Computed values

formula  symmetry  case  theory  remark  result
Sr3IrO6  R-3c  -  r2SCAN  -  shear modulus 47 GPa; Young's modulus 121 GPa
CdIn2GeN4  I-4  -  r2SCAN  -  net magnetic moment 0.0 μB/atom
Mn2Sc3AlO8  P4332  -  r2SCAN+U  -  lowest optical vibration at Γ 118 cm⁻¹
Pd3Pb3Bi4  Cmcm  (061) surface  r2SCAN+rVV10  -  surface energy 0.6 J/m2
Al2GeTe2  P21/m  -  HSE06  -  theoretical band gap 2.0 eV
Ho5Zr3Ir2Al2  F-43m  -  r2SCAN  4f moments left out  net magnetic moment 0.2 μB/atom
Fe3Pd5  Cmmm  (221) facet  r2SCAN  -  work function 4.7 eV
SmCoGe2  Immm  -  r2SCAN  -  formation energy -0.6 eV/atom
Nb15O37  C2  -  r2SCAN  -  formation energy -2.9 eV/atom
Sr8Zn4Ta3SbO20F4  P1  -  r2SCAN+rVV10  -  net magnetic moment 0.0 μB/atom
RaAg2SnS4  Ama2  -  DD-r2SCANH with spin-orbit coupling  -  excess of the least direct gap over the band gap by DD-r2SCANH 0.10 eV
NiAsS  P213  -  r2SCAN  the magnetic order is undecided  net magnetic moment 0.2 μB/atom
Ra3Pb6Te2Se7  P-31m  (2-1-12) surface  r2SCAN+rVV10  -  ionization energy 4.5 eV
Cu3Mg2VO6  C2/m  -  r2SCAN+rVV10  -  net magnetic moment 0.0 μB/atom
Nb2Sn3C  P-3m1  -  r2SCAN+rVV10  -  theoretical band gap 0.0 eV
Y2MgZrO6  P21/c  -  HSE06  -  volume 12 Å³/atom
Sc2ZrTaOs4  P4/mmm  (201) facet  r2SCAN  -  surface energy 2.9 J/m2
Fr2HgO2  I4/mmm  -  r2SCAN+rVV10  -  net magnetic moment 0.0 μB/atom
Zn3(BO3)2  P-1  -  r2SCAN  -  density 4.76 g/cm³; energy above competing phases 75 meV/atom; cohesive energy 5.11 eV/atom
Ni13Pd4PtIn6N4  Pmm2  neutral vacancy on the nitrogen sublattice (VN), N-rich  r2SCAN  -  formation energy 0.4 eV
Ti4Hg2InC3  R3m  -  r2SCAN  -  volume 15 Å³/atom
Zr5Sn4N3  P-3m1  -  r2SCAN  -  density 7.64 g/cm³; energy above competing phases 141 meV/atom; cohesive energy 5.71 eV/atom; states at Fermi level 0.26 per eV per atom
GaTaW11Se6S18  P63/mcm  -  HSE06  -  theoretical band gap 1.7 eV
Cs2La2Ti3O10  I4/mmm  -  r2SCAN  -  shear modulus 47 GPa; Young's modulus 114 GPa
CuSiO3  Pmma  -  r2SCAN+U+rVV10  -  shear modulus 32 GPa; Young's modulus 82 GPa
PtSnI6  R-3  (11-20) facet  r2SCAN+rVV10  -  surface energy 0.2 J/m2
CsBiO2  Pbcm  -  r2SCAN  -  net magnetic moment 0.0 μB/atom
Ni2SnO4  Fd-3m  (210) facet  r2SCAN+U+rVV10  about 1.5 eV more on a face of like energy  semilocal ionisation energy 5.97 eV; semilocal electron affinity 4.70 eV
CuGe2N3  Cmc21  -  r2SCAN  -  shear modulus 87 GPa; Young's modulus 223 GPa
MgIn7V7O28(SO4)  P1  -  r2SCANh  -  density 4.53 g/cm³; energy above competing phases 18 meV/atom
CsThIr4Si4  P4/mmm  -  r2SCAN  -  shear modulus 54 GPa; Young's modulus 131 GPa
Sc3Mg6ReAu8Sn9  Imm2  -  r2SCAN  -  volume 22 Å³/atom